Calculated properties

CaInBr3 [Cmcm] / r²SCAN+rVV10 / theoretical Kane energy EP of the lowest direct interband transition: 1.79 eV
Y2AgCd [P4/mmm] / r2SCAN / r2SCAN electron-phonon resistivity at room temperature in the lowest-resistivity direction: 33.25 μΩ-cm
LiZnN [P63mc] / r2SCAN / theoretical Kane energy EP of the lowest direct interband transition: 4.64 eV / theoretical optical absorption edge minus bandgap: 0.08 eV
Ca2Co2AlC [Immm] / r2SCAN / atomic volume: 17.8 Å^3/atom
NbS2Br2 [C2/m] / r²SCAN, of the electrons alone / birefringence Δn: 0.472 / refractive index (RI): 2.336
TaNb4Sb2Te2 [Cm] / r²SCAN+rVV10 / magnetic moment per atom: 0.00 μB/atom
Cd7Se6Cl2 [P-4m2] / r²SCAN+rVV10 / magnetic moment per atom: 0.00 μB/atom
NiGa2 [Fm-3m] / PBE / magnetic moment per atom: 0.00 μB/atom